PbCdTe2(11-20) surface [#166], slab thickness = 4.4 Å; LDA (remark: doubtful: it includes the strain energy of another functional's geometry); specific surface energy 0.3 J/m^2
3R-MoSe2, sheet, 2-layer; r2SCAN+D3(BJ); m_e* 0.52 m_0
Cd6Se5Te [#1], neutral Cd-site vacancy (VCd) (site 6 of 6), calculated in a cell of 24 atoms; PBE (remark: doubtful: the moment doesn't fit the electron count, so bands are partly filled on this k-mesh); total magnetic moment per cell 1.006 Bohr magnetons; largest single-site spin moment (m_max) 0.110 Bohr magnetons
PdPtGe [#6]; vdW-DF-C09; ΔH_f -0.4 eV/atom
wurtzite AlN [P63mc], (10-10) surface, 13.5 Å film; PBE; ionization potential (IP) 5.6 eV [experimental value: AlN (P63mc): ionisation energy = 9.5 eV (air-exposed epitaxial film, unchanged after sputter and anneal, synchrotron ARUPS)]
LiPd2AsO4 [P4/nmm]; PBE; orientationally averaged effective hole mass (harmonic average) 1.107 m_0
hexagonal-diamond Ge(0001) surface [#194], 13.2 Å thick hydrogen-passivated film; rSCAN; ionization potential (IP) 4.4 eV
θ-Al2O3 [C2/m], (001) surface, 16.5 Å film; PBE; avg. NN distance r_NN 1.788 angstrom; slab thickness d between the centres of the outermost atoms 15.44 angstrom; separation of the closest pair of atoms 1.719 angstrom
SnSSe [#11], sheet, 2-layer; r2SCAN+D3(BJ); ionization potential (IP) 6.4 eV
ScGaN2(11-20) surface [#156], slab thickness = 10.1 Å; HSE06; calculated E_g 3.0 eV
Nb2Cr2CN [#11], neutral interstitial H atom (H_i), calculated in a cell of 24 atoms; r2SCAN+rVV10; density of electronic states g(E) within roughly 0.4 eV on either side of the Fermi level 0.403 states/eV per atom
W4SSe7 [P3m1], neutral Se vacancy (site 2 of 7), 36-atom cell, from the pure elements; r2SCAN (remark: doubtful: it includes the strain energy of another functional's geometry); formation energy E_f 2.8 eV